Q: What does DFT (r2SCAN) give for Ba2F2O (Ibam)?
A: The V/N is 22.1 Å3/atom.

Q: What does DFT (r2SCAN) give for In4LaY (F-43m)?
A: The V/N is 26.3 Å3/atom.

Task: estimate the DFT (r2SCAN) result for AuO3Sc (Cmmm).
Answer: V/N 12.9 Å3/atom

Task: estimate the DFT (r2SCAN) result for Nd3O7Sb (Cmcm).
Answer: V/N 14.6 Å3/atom

Q: What does DFT (r2SCAN) give for PdRh3Y4 (P4/mmm)?
A: The V/N is 20.3 Å3/atom.

Task: estimate the DFT (r2SCAN) result for Ga3Y2Zn (Pmm2).
Answer: V/N 20.3 Å3/atom

Q: What does r²SCAN+rVV10 give for K3Er3ZrS8 (R-3m)?
A: The V/N is 25.9 Å3/atom.

Q: What does DFT (r2SCAN) give for FePt5P (P4/mmm)?
A: The V/N is 14.9 Å3/atom.

Task: estimate the r²SCAN+U result for Br6MgTlU (P-31c).
Answer: V/N 36.5 Å3/atom

Task: estimate the r²SCAN+rVV10 result for Br4Cs2O2Pu (C2/m).
Answer: V/N 31.9 Å3/atom

Q: What does DFT (r2SCAN) give for CaPd2SbSn (P4/nmm)?
A: The V/N is 22.2 Å3/atom.

Q: What does DFT (r2SCAN) give for KGdP2O7 (C2)?
A: The V/N is 14.1 Å3/atom.

Q: What does DFT (r2SCAN) give for Sc8SeSi3Te4 (R-3m)?
A: The V/N is 23.1 Å3/atom.

Q: What does DFT (r2SCAN) give for B4Cr2MnMo3 (Amm2)?
A: The V/N is 10.2 Å3/atom.

Q: What does r²SCAN+rVV10 give for Bi2NpRb2S6 (C2/m)?
A: The V/N is 30.3 Å3/atom.

Task: estimate the DFT (r2SCAN) result for La3MgIr (P-1).
Answer: V/N 31.3 Å3/atom